an independent-particle absorption spectrum (r2SCAN+rVV10, shifted to HSE06's gap) predicts that Hf7O8N4 (P1) (gap: HSE06, wavelength: 589, thickness: 500) has a computed energy of the absorption threshold above the fundamental gap of 0.12 eV, a polarization-dependent absorption edge shift of 0.07 eV, an α at λ = 589 nm of 0.00 per μm, a theoretical maximum solar cell efficiency for a film 500 nm thick of 0.0 %, a RI at 589 nm of 2.36 and a Δn at 589 nm of 0.035.
r2SCAN+rVV10 predicts that CsYb2Br5 (I4/mcm, tetragonal) (gap: own, wavelength: 589, thickness: 500) has a computed energy of the absorption threshold above the fundamental gap of 0.09 eV, a computed Kane energy E_P of the lowest direct interband transition of 0.08 eV, a polarization-dependent absorption edge shift of 0.33 eV, an α at λ = 589 nm of 1.34 per μm, a theoretical maximum solar cell efficiency for a film 500 nm thick of 28.2 % and a RI at 589 nm of 2.03.
an independent-particle absorption spectrum (r2SCAN+rVV10, shifted to HSE06's gap) gives TeOF2 (P41) (gap: HSE06, wavelength: 589, thickness: 500) a computed energy of the absorption threshold above the fundamental gap of 0.05 eV, a polarization-dependent absorption edge shift of 0.08 eV, an α at λ = 589 nm of 0.00 per μm, a theoretical maximum solar cell efficiency for a film 500 nm thick of 0.0 %, a RI at 589 nm of 1.85 and a Δn at 589 nm of 0.014.
an independent-particle absorption spectrum (r2SCAN, shifted to G0W0's gap) gives BaSrPI (R-3m, rhombohedral) (gap: G0W0, wavelength: 450, thickness: 500) a computed energy of the absorption threshold above the fundamental gap of 0.01 eV, a RI at 450 nm of 2.58 and a Δn at 450 nm of 0.057.
an independent-particle absorption spectrum (r2SCAN+rVV10, shifted to G0W0's gap) gives orthorhombic perovskite strontium stannate (Pnma, orthorhombic) (gap: G0W0, wavelength: 589, thickness: 500) a computed energy of the absorption threshold above the fundamental gap of 0.52 eV, a RI at 589 nm of 1.92 and a Δn at 589 nm of 0.011.
an independent-particle absorption spectrum (r2SCAN, shifted to HSE06's gap) predicts that YTeI (Pmmn, orthorhombic) (gap: HSE06, wavelength: 589, thickness: 500) has a computed energy of the absorption threshold above the fundamental gap of 0.79 eV, a polarization-dependent absorption edge shift of 0.34 eV, an α at λ = 589 nm of 0.00 per μm and a theoretical maximum solar cell efficiency for a film 500 nm thick of 6.0 %.